Simulation summary

gas-phase reaction Hf(CH3O)3Cp + cyclo[OSiH2OSiH2OSiH2] → Hf(OSiH2OSiH2OSiH2(cyclo[CHCHCHCHCH]))(CH3O)3, second reactant: a molecular model of a siloxane ring of three Si; surface modeled: silica | transition-state theory with Eckart tunneling on PBE0-D3(BJ)//ωB97X-D3(BJ) (remark: not checked against measurements) | log10(k∞/cm³ molecule⁻¹ s⁻¹) at 100 °C -33.6 | log10(k∞/cm³ molecule⁻¹ s⁻¹) at 200 °C -29.9 | log10(k∞/cm³ molecule⁻¹ s⁻¹) at 300 °C -27.5 | log10(k∞/cm³ molecule⁻¹ s⁻¹) at 400 °C -25.7
pristine Cu(111), Cl atom (bonded to Al, and to Cu of the surface; one of 2 alike) of intact adsorbed AlCl3, coverage = 1.14/nm2 | RPBE ΔSCF on r²SCAN+rVV10 geometries (remark: not checked against measurements) | ΔBE(Cl 2p3/2) vs. Cl bonded to Al in AlCl3(g) (adsorbate-free surface work function Φ added) -3.17 eV
gas-phase dissociation WF5(NHMe) → WF4(NHMe) + F | r²SCAN-D4//ωB97X-D3(BJ) (remark: not checked against measurements) | energy required to break the bond at T = 0 K 4.77 eV
gas-phase reaction IrHF5 → IrF4 + HF | transition-state theory on CCSD(T)//PBE0-D3(BJ) (remark: not checked against measurements; a lower saddle may have been missed) | log10 k_uni (s⁻¹) in the high-pressure limit at 200 °C 5.6 | log10 k_uni (s⁻¹) in the high-pressure limit at 300 °C 7.1 | log10 k_uni (s⁻¹) in the high-pressure limit at 400 °C 8.1
HfSiO4 [I41/amd], vacancy of Si, charge -1, spin 1/2, about C1 symmetry, nucleus: Hf with 8 O at 1.95 to 2.36 Å, 4.26 Å from the atom with the most spin | PBEsol on HSE06 geometries | net unpaired spin inside the atomic Voronoi polyhedron 0.004 electrons
an extra Al atom in amorphous W36Si14N50, relaxed from the largest voids, mean over sites | RPBE on r²SCAN geometries (remark: not checked against measurements; a learned potential made the glass; the glass settled further at some sites) | solution energy with respect to elemental bulk Al -0.75 eV
Ge + I system (two neutral atoms in free space), lowest electronic state found, relative to the separated-atom limit | scalar-relativistic MP2 (remark: not checked against measurements) | interaction potential at an internuclear distance of 0.8 Å 500.0 eV | interaction potential at an internuclear distance of 0.9 Å 305.5 eV | interaction potential at an internuclear distance of 1 Å 191.2 eV | interaction potential at an internuclear distance of 1.1 Å 123.2 eV | interaction potential at an internuclear distance of 1.2 Å 81.21 eV | interaction potential at an internuclear distance of 1.3 Å 54.02 eV
the gas-phase reaction VCl3(NH2) → VCl3 + NH2 | r²SCAN-D4//PBE0-D3(BJ) (remark: not checked against measurements) | enthalpy of bond dissociation at 298 K 304.8 kJ/mol
a-InGaZnO4 cooled at a rate of 270 × 10¹² K/s, O atom (bonded to 2 Ga and 2 Zn; 3.93 Å from the defect) at an O vacancy (charge +2; the missing O was bonded to 2 In, 1 Ga and 1 Zn; nearest metals In at 2.3 Å, Zn at 2.5 Å, In at 3.0 Å, Ga at 3.3 Å and Ga at 3.4 Å) | DFT (r2SCAN) (remark: not checked against measurements; a learned potential made the glass; includes a lasting rearrangement of the glass; without the cell's charged background, about 0.2 eV higher per unit of positive charge; with the core hole its sign may differ) | initial-state contribution to the O 1s binding energy shift from the average over O atoms in the defect-free film 0.65 eV | initial-state chemical shift of the O 1s XPS binding energy from the same atom's defect-free value 0.14 eV
adsorbed NH3 on Al/Ni-terminated NiAl(110) | detailed balance with unit sticking on optB88-vdW//rev-vdW-DF2 (remark: the same calculation in rev-vdW-DF2 missed its lab check on binding energies) | log10 of the desorption rate constant in s⁻¹ at 200 °C 6.6 | log10 of the desorption rate constant in s⁻¹ at 300 °C 8.0 | log10 of the desorption rate constant in s⁻¹ at 400 °C 9.0
As + Au system (two neutral atoms in free space), lowest-energy electronic solution found, classical scattering integral over the repulsive part of the pair potential, energy as ECM | scalar-relativistic LDA (remark: not checked against measurements) | diffusion cross-section Q⁽¹⁾ at E = 100 eV 4.74 Å² | diffusion cross-section Q⁽¹⁾ at E = 300 eV 3.15 Å² | diffusion cross-section Q⁽¹⁾ at E = 1000 eV 1.79 Å² | diffusion cross-section Q⁽¹⁾ at E = 3000 eV 0.992 Å²
Sn in place of Ti at the 180° domain wall on (100) in tetragonal PbTiO3, with a and b clamped to SrTiO3, charge 0, defect at (0.5, 0.5, 0.5) of the non-polar parent's cell, one defect per 65 Å² of wall | HSE06 on r²SCAN+rVV10 geometries (remark: not checked against measurements) | defect binding energy at the domain wall, where positive values favour binding 0.135 eV | absolute domain-to-domain energy difference of the defect 0.002 eV
single tantalum adatom on bare TiN(111) ending in Ti | RPBE (remark: the same calculation in r2SCAN+rVV10 missed its lab check on metal adatoms; the program warned about an electronic state; the slab's magnetism may be an artefact) | energy of adsorption from the free atom (negative for stable adsorption) -5.530 eV
the gas-phase dissociative ionization e⁻ + SiCl2(SMe2) → SiCl2 + Me2S⁺ + 2 e⁻ | CCSD(T)//ωB97X-D3(BJ) (remark: not checked against measurements) | thermochemical threshold at 0 K 9.35 eV
β-Si3N4 [P63/m], Ge on N's site, charge -2, spin 1/2, on the N site with 3 Si at a mean 1.74 Å, about Cs symmetry, nucleus: Si with 4 N at 1.72 to 1.74 Å, 4.54 Å from the atom with the most spin | PBEsol on HSE06 geometries (remark: this charge is never the stable one; the isotropic part lacks core polarization) | isotropic part of the ²⁹Si hyperfine tensor -67.7 MHz | anisotropic part b of the silicon-29 hyperfine interaction (where A∥ = a + 2b) -3.44 MHz
amorphous Ga2O3, O atom (bonded to 3 Ga; 2.90 Å from the defect) at an O vacancy holding two H (charge +2; as one H on metal and a hydroxyl; the missing O was bonded to 3 Ga; nearest metals Ga at 1.8 Å, Ga at 1.8 Å, Ga at 2.6 Å, Ga at 3.1 Å and Ga at 3.5 Å) | LAK on r²SCAN geometries (remark: such values missed their lab check; a learned potential made the glass) | electric quadrupole coupling constant C_Q of the O-17 nucleus 5.71 MHz
the reaction Mo((CH3)3CN)2Cl2(g) + 1/3 O3(g) → Mo(s) + 2 CH3C(CH3)NH(g) + 1/2 C2H4(g) + CO(g) + 2 HCl(g) | RPBE//rev-vdW-DF2 (remark: this method missed its lab check, putting depositions too far uphill) | electronic contribution to the reaction energy 1.20 eV | ΔG at 200 °C with each gas at 1 bar -2.29 eV | ΔG at 300 °C with each gas at 1 bar -2.94 eV | ΔG at 400 °C with each gas at 1 bar -3.58 eV
H-terminated Si(100)-(2×1), one H per surface dimer atom, reaction Si-H* + Ru(C6H6)(chd) → Si-Ru(chd)(C6H6·H)* (Ru(C6H6)(chd) = (benzene)(1,3-cyclohexadiene)ruthenium), surface cell area 1.18 nm², p = 10 Pa | transition-state theory on ωB97M-V//r²SCAN+rVV10 (remark: r2SCAN+rVV10 missed its lab check on sticking probabilities; a higher saddle may lie on the way; a lower path may exist; an unconfirmed saddle) | Arrhenius activation energy at 250 °C, relative to the adsorbed state 1.09 eV | log10 k_fwd (k_fwd in s⁻¹, adsorbed reactant) at 250 °C 2.2 | log10 of the rate constant of the reverse reaction in s⁻¹ at 250 °C 4.8 | log10 of forward reaction events per site per second at 250 °C, disregarding the reverse reaction -5.1
monoclinic HfO2 [P21/c, #14], (N_i + H_i) complex, spin state with total moment 0 μB for defect charge +2 and 1 μB for defect charge +1, metastable form of the defect at charge +1 | HISS + one-dimensional multiphonon theory with HSE06 coupling (remark: one charge is never the lowest (negative U); from an extrapolated curve; near or past the s-wave limit, so it only shows fast capture; such values missed their lab check badly, and real capture can be far faster) | electron capture cross-section σn at room temperature via direct multiphonon emission, defect charge q = +2 before capture 1.8e-13 cm²
fcc Ir bicrystal with an asymmetric 52.2° Σ75 boundary (3 -4 0)∥(2 -11 10) and interstitial O at the boundary, 132 sites prescreened with a machine-learned potential, this one at rank 1 from the most stable, 0.9 solute atoms per square nanometre | DFT (r2SCAN) | min. O-Ir interatomic distance, d_min 1.99 Å | Bader charge on the oxygen solute -0.88 e | volume of the O solute's Voronoi cell 13.2 Å3
polar o-Hf0.5Zr0.5O2 with 9.38% of the cations replaced by Be and 4.69% of the O sites left vacant as compensation, no applied stress, random alloy modelled by one Zr15Hf14Be3O61 SQS, single-domain, axis convention: 1 the longest axis, 3 parallel to P on the fluorite-referenced branch | r²SCAN+rVV10 (remark: not checked against measurements) | elastic constant C44 73 GPa | elastic constant C55 77 GPa | elastic constant C66 95 GPa
the reaction SiN(CH3)2* → N(CH3)2* + Si* on Si-terminated Mo3Si(110) | harmonic transition-state theory on rev-vdW-DF2 (remark: this method missed its lab check on barriers) | log10 of the forward rate coefficient in s⁻¹ at 200 °C 11.5 | log10 of the forward rate coefficient in s⁻¹ at 300 °C 11.9 | log10 of the forward rate coefficient in s⁻¹ at 400 °C 12.1 | log10 of the backward rate constant in site⁻¹ s⁻¹ at 300 °C and unit coverages 10.7
β-Ga2O3 (C2/m) with Zr on 2.5% of the Ga sites (9.5×10²⁰ cm⁻³), periodic array of neutral dopants, site beside 6 O, at the undoped r2SCAN lattice, no spin-orbit coupling | LAK on r²SCAN geometries (remark: not checked against measurements) | rms electron–impurity matrix element times supercell volume at momentum transfer 0.67 Å⁻¹, 1.19 eV from the band edge 17 eV Å³
Mo single atom on free-standing 1L 1T-PtSe2 with one V_Pt, at the saddle point for penetration through the sheet | r²SCAN+rVV10 | Δz from the sheet mid-plane (positive upward) 2.29 Å | electrons lost by Mo according to Bader charge analysis 0.98 e | Hirshfeld moment on Mo 2.66 Bohr magnetons | total spin magnetic moment 4 Bohr magnetons | shortest molybdenum–selenium distance 2.41 Å | shortest molybdenum–platinum distance 2.60 Å